Computed values

| Crystal | System | Method | Remark | Result |
|---|---|---|---|---|
| 0.50 ML O/W(110) in the (2×1) phase (3-fold hollow sites) | (dimethylamino)trimethylsilane adsorbed, simulation cell cross-section 1.13 nm² | transition-state theory on rev-vdW-DF2//r2SCAN+rVV10 | not checked against measurements | Arrhenius activation energy of molecular desorption (250 °C) 0.60 eV; log10 of the rate constant of molecular desorption in s⁻¹ (150 °C) 10.6; log10 of the rate constant of molecular desorption in s⁻¹ (250 °C) 12.0; log10 of the rate constant of molecular desorption in s⁻¹ (350 °C) 12.9 |
| model SiOCH: methylated a-SiO₂, 2.8 Si-CH₃ nm⁻², 1.4 OH nm⁻² | RuO4 adsorbed on a full inhibitor layer of pivalic acid (bound by tBuCOOH + OH* → C5H9O2* + H2O; 0.7 per nm²), simulation cell cross-section 1.45 nm² | transition-state theory on HSE06-D3(BJ)//r2SCAN+rVV10 | not checked against measurements; one patch of a glass that a learned potential made; the slab may have a lower form; with estimated vibrations | Arrhenius activation energy of molecular desorption (250 °C) 0.56 eV; log10 of the rate constant of molecular desorption in s⁻¹ (150 °C) 8.7; log10 of the rate constant of molecular desorption in s⁻¹ (250 °C) 10.0; log10 of the rate constant of molecular desorption in s⁻¹ (350 °C) 10.8 |
| amorphous Al2O3 with 7.2 OH per nm² | bis(ethylcyclopentadienyl)ruthenium adsorbed on a full inhibitor layer of (dimethylamino)trimethylsilane (bound by SiMe3(NMe2) + H* → SiC3H9* + C2H7N; 2.7 per nm²), less one molecule per cell,, 1.11 nm² cell | transition-state theory on ωB97M-V//r2SCAN+rVV10 | not checked against measurements; one patch of a glass that a learned potential made; the slab has a lower form; with estimated vibrations | Arrhenius activation energy of molecular desorption (250 °C) 0.96 eV; log10 of the rate constant of molecular desorption in s⁻¹ (150 °C) 6.8; log10 of the rate constant of molecular desorption in s⁻¹ (250 °C) 9.0; log10 of the rate constant of molecular desorption in s⁻¹ (350 °C) 10.5 |
| Si-H/NH-terminated β-Si₃N₄(0001) (6.0 and 6.0 nm⁻², respectively) | HfCl4 adsorbed, simulation cell cross-section 1.50 nm² | transition-state theory on r2SCAN+rVV10 | not checked against measurements | Arrhenius activation energy of molecular desorption (250 °C) 0.56 eV; log10 of the prefactor of molecular desorption in s⁻¹ (250 °C) 16.3; log10 of the rate constant of molecular desorption in s⁻¹ (150 °C) 9.6; log10 of the rate constant of molecular desorption in s⁻¹ (250 °C) 10.9; log10 of the rate constant of molecular desorption in s⁻¹ (350 °C) 11.8; log10 of the rate constant of molecular desorption in s⁻¹ (450 °C) 12.4 |
| clean (001) surface of C54-type TiSi₂ | tricarbonyl(trimethylenemethane)ruthenium adsorbed on a full inhibitor layer of trimethoxy(propyl)silane (bound by Si(nPr)(OMe)3 → SiC5H13O2* + CH3O*; 1.3 per nm²), simulation cell cross-section 1.57 nm² | transition-state theory on r2SCAN+rVV10 | not checked against measurements; the slab has a lower form; with estimated vibrations | Arrhenius activation energy of molecular desorption (250 °C) 0.69 eV; log10 of the prefactor of molecular desorption in s⁻¹ (250 °C) 19.2; log10 of the rate constant of molecular desorption in s⁻¹ (150 °C) 10.9; log10 of the rate constant of molecular desorption in s⁻¹ (250 °C) 12.5 |
| pristine TiN(100) | MoOCl4 adsorbed on a full inhibitor layer of butanethiol (bound by BuSH → C4H9S* + ½ H2; 5.6 per nm²), simulation cell cross-section 1.78 nm² | transition-state theory on rev-vdW-DF2//r2SCAN+rVV10 | not checked against measurements; its electronic state is in doubt; the adsorbed precursor is ionized, so this holds only at about one per cell; the reference layer relaxed to a lower form; with estimated vibrations | Arrhenius activation energy of molecular desorption (400 °C) 0.83 eV; log10 of the rate constant of molecular desorption in s⁻¹ (250 °C) 8.6; log10 of the rate constant of molecular desorption in s⁻¹ (400 °C) 10.4; log10 of the rate constant of molecular desorption in s⁻¹ (550 °C) 11.5 |
| hydroxylated monoclinic ZrO₂(1̄11) with 4.5 bridging OH nm⁻² | tetrakis(dimethylamido)zirconium adsorbed, simulation cell cross-section 1.33 nm² | transition-state theory on ωB97M-V//r2SCAN+rVV10 | not checked against measurements; includes a rearrangement of the surface | Arrhenius activation energy of molecular desorption (250 °C) 3.17 eV; log10 of the rate constant of molecular desorption in s⁻¹ (150 °C) -12.2; log10 of the rate constant of molecular desorption in s⁻¹ (250 °C) -5.0; log10 of the rate constant of molecular desorption in s⁻¹ (350 °C) -0.1; log10 of the rate constant of molecular desorption in s⁻¹ (450 °C) 3.4 |
| clean (111) facet of Cu | RuO4 adsorbed on a full inhibitor layer of trichloro(propyl)silane (bound by Si(nPr)Cl3 → SiC3H7Cl2* + Cl*; 2.0 per nm²), simulation cell cross-section 1.48 nm² | transition-state theory on optB88-vdW//r2SCAN+rVV10 | not checked against measurements; it binds more strongly between the inhibitors; with estimated vibrations | Arrhenius activation energy of molecular desorption (250 °C) 0.57 eV; log10 of the rate constant of molecular desorption in s⁻¹ (150 °C) 8.6; log10 of the rate constant of molecular desorption in s⁻¹ (250 °C) 9.9; log10 of the rate constant of molecular desorption in s⁻¹ (350 °C) 10.8 |
| OH-terminated amorphous HfO₂ (6.7 OH nm⁻²) | (cyclopentadienyl)tris(dimethylamido)hafnium adsorbed on a full inhibitor layer of methanesulfonic acid (bound by MeSO3H + OH* → CH3SO3* + H2O; 4.2 per nm²), simulation cell cross-section 1.19 nm² | transition-state theory on optB88-vdW//r2SCAN+rVV10 | not checked against measurements; one patch of a glass that a learned potential made; with estimated vibrations | Arrhenius activation energy of molecular desorption (250 °C) 0.88 eV; log10 of the rate constant of molecular desorption in s⁻¹ (150 °C) 8.6; log10 of the rate constant of molecular desorption in s⁻¹ (250 °C) 10.6; log10 of the rate constant of molecular desorption in s⁻¹ (350 °C) 12.0 |
| clean (0001) facet of Ru | (dimethylamino)dimethyl(octyl)silane adsorbed, simulation cell cross-section 1.57 nm² | transition-state theory on rev-vdW-DF2//r2SCAN+rVV10 | this method missed its lab check on desorption; crowded by its periodic images | Arrhenius activation energy of molecular desorption (250 °C) 1.95 eV; log10 of the rate constant of molecular desorption in s⁻¹ (150 °C) -1.7; log10 of the rate constant of molecular desorption in s⁻¹ (250 °C) 2.8; log10 of the rate constant of molecular desorption in s⁻¹ (350 °C) 5.8; log10 of the rate constant of molecular desorption in s⁻¹ (450 °C) 7.9 |
| clean (110) facet of Mo | pinacolborane adsorbed, simulation cell cross-section 1.12 nm² | transition-state theory on r2SCAN+rVV10 | - | Arrhenius activation energy of molecular desorption (250 °C) 2.11 eV; log10 of the prefactor of molecular desorption in s⁻¹ (250 °C) 17.5; log10 of the rate constant of molecular desorption in s⁻¹ (150 °C) -7.6; log10 of the rate constant of molecular desorption in s⁻¹ (250 °C) -2.8; log10 of the rate constant of molecular desorption in s⁻¹ (350 °C) 0.4; log10 of the rate constant of molecular desorption in s⁻¹ (450 °C) 2.8 |
| AlN(0001) with 3/4 ML NH₂ and 1/4 ML NH₃ on the top-layer Al atoms | butylphosphonic acid adsorbed, simulation cell cross-section 1.00 nm² | transition-state theory on r2SCAN+rVV10 | not checked against measurements; the polar slab has an unscreened field | Arrhenius activation energy of molecular desorption (250 °C) 1.01 eV; log10 of the prefactor of molecular desorption in s⁻¹ (250 °C) 20.0; log10 of the rate constant of molecular desorption in s⁻¹ (150 °C) 8.0; log10 of the rate constant of molecular desorption in s⁻¹ (250 °C) 10.3; log10 of the rate constant of molecular desorption in s⁻¹ (350 °C) 11.8; log10 of the rate constant of molecular desorption in s⁻¹ (450 °C) 12.9 |
| OH-terminated amorphous Ta₂O₅ (4.7 OH nm⁻²) | H2O adsorbed on a full inhibitor layer of butylphosphonic acid (bound by BuPO3H2 + OH* → PC4H10O3* + H2O; 4.7 per nm²), simulation cell cross-section 1.27 nm² | transition-state theory on r2SCAN+rVV10 | this method missed its lab check on layers' densities and losses; one patch of a glass that a learned potential made; the reference surface relaxed to a lower form; the slab has a lower form | Arrhenius activation energy of molecular desorption (250 °C) 0.53 eV; log10 of the prefactor of molecular desorption in s⁻¹ (250 °C) 15.9; log10 of the rate constant of molecular desorption in s⁻¹ (150 °C) 9.5; log10 of the rate constant of molecular desorption in s⁻¹ (250 °C) 10.8; log10 of the rate constant of molecular desorption in s⁻¹ (350 °C) 11.6; log10 of the rate constant of molecular desorption in s⁻¹ (450 °C) 12.1 |
| amorphous WO₃ with an OH density of 4.1 nm⁻², as a model of native W oxide | bis(dimethylamino)dimethylsilane adsorbed, simulation cell cross-section 1.46 nm² | transition-state theory on rev-vdW-DF2//r2SCAN+rVV10 | not checked against measurements; one patch of a glass that a learned potential made | Arrhenius activation energy of molecular desorption (250 °C) 0.91 eV; log10 of the rate constant of molecular desorption in s⁻¹ (150 °C) 10.4; log10 of the rate constant of molecular desorption in s⁻¹ (250 °C) 12.5 |
| Si(100)-(2×1):OH,H (one pair per dimer, OH confined to one side of the dimer row) | butanethiol adsorbed, simulation cell cross-section 1.18 nm² | transition-state theory on rev-vdW-DF2//r2SCAN+rVV10 | not checked against measurements | Arrhenius activation energy of molecular desorption (250 °C) 0.54 eV; log10 of the rate constant of molecular desorption in s⁻¹ (150 °C) 11.4; log10 of the rate constant of molecular desorption in s⁻¹ (250 °C) 12.6 |
| amorphous MoO₃ with an OH density of 4.1 nm⁻², as a model of native Mo oxide | MoCl5 adsorbed on a full inhibitor layer of ethanol (bound by EtOH + OH* → C2H5O* + H2O; 3.4 per nm²), simulation cell cross-section 1.46 nm² | transition-state theory on r2SCAN+rVV10 | not checked against measurements; one patch of a glass that a learned potential made; with estimated vibrations | Arrhenius activation energy of molecular desorption (400 °C) 1.48 eV; log10 of the prefactor of molecular desorption in s⁻¹ (400 °C) 17.4; log10 of the rate constant of molecular desorption in s⁻¹ (250 °C) 3.1; log10 of the rate constant of molecular desorption in s⁻¹ (400 °C) 6.3; log10 of the rate constant of molecular desorption in s⁻¹ (550 °C) 8.3 |